At the scalar-relativistic PBE0 level, an isolated neutral Sb–W atom pair (lowest potential curve found, separated-atom asymptote set to zero) (remark: not checked against measurements; lacks spin-orbit coupling, which matters here) shows an interaction energy (1.1 Å apart) of 189.1 eV, an interaction energy (1.2 Å apart) of 124.5 eV, an interaction energy (1.3 Å apart) of 82.56 eV, an interaction energy (1.4 Å apart) of 54.82 eV, an interaction energy (1.5 Å apart) of 36.11 eV and an interaction energy (1.6 Å apart) of 23.05 eV. According to scalar-relativistic ωB97M-V, an isolated neutral Al–Rh atom pair (lowest potential curve found, separated-atom asymptote set to zero) (remark: not checked against measurements) has an interaction energy (1.8 Å apart) of -1.830 eV and an interaction energy (2 Å apart) of -2.988 eV. According to scalar-relativistic CCSD(T), an isolated pair of neutral B and Xe atoms (lowest electronic state found, relative to the separate atoms) (remark: not checked against measurements) has an interaction energy (0.15 Å apart) of 8903.6 eV, an interaction energy (0.25 Å apart) of 3251.9 eV, an interaction energy (0.3 Å apart) of 2148.0 eV, an interaction energy (0.35 Å apart) of 1497.6 eV, an interaction energy (0.4 Å apart) of 1090.2 eV and an interaction energy (0.45 Å apart) of 815.5 eV. At the scalar-relativistic r²SCAN level, an isolated neutral Mo–Re atom pair (lowest potential curve found, separated-atom asymptote set to zero) (remark: not checked against measurements) shows an interaction energy (0.8 Å apart) of 632.2 eV, an interaction energy (0.9 Å apart) of 372.1 eV and an interaction energy (1 Å apart) of 220.3 eV.